compound, symmetry, case, functional, result, measured
TiVN, "P4/nmm, no. 129", -, PBEsol, electronic DOS in a window of about ±0.2 eV centered on the Fermi energy 0.464 states/eV per atom; Hill-averaged shear modulus GH 137.2 GPa; Young's modulus (Voigt–Reuss–Hill average) 346.7 GPa; c11 402.2 GPa; c12 187.3 GPa; c13 143.3 GPa, -
Ti₂NbAu, "Fm-3m, no. 225", -, r²SCAN+SOC, E_form -0.28 eV per atom, -
AgBiF₄, "P4/mmm, no. 123", -, PBEsol, E_form -1.92 eV per atom, -
Y3AgZn2, P4/mmm, -, PBEsol, E_form -0.36 eV per atom, -
D022 zirconium trialuminide, -, -, HISS, computed band gap Eg 0.00 eV, "ZrAl3 (tetragonal, I4/mmm): band gap 0 eV (a metal, no gap)"
dipotassium cyanamide (K₂CN₂), "C2/m, no. 12", -, PBEsol, static dielectric constant 6.9, -
Pt₈NiPd, "P4/m, no. 83", (001) in-plane biaxial strain of -0.8%, CHGNet 0.3.0 (machine-learned potential), lowest Γ-point phonon frequency excluding acoustic modes (imaginary reported as negative) 52.15 cm-1, -
BaCu₂, "Fd-3m, no. 227", -, LDA, Poisson's ratio (Voigt–Reuss–Hill average) 0.356; polycrystalline longitudinal elastic wave velocity vl 3.360 km s⁻¹; aggregate shear-wave velocity VS 1.587 km s⁻¹; Debye characteristic temperature from elastic data 198.8 K, -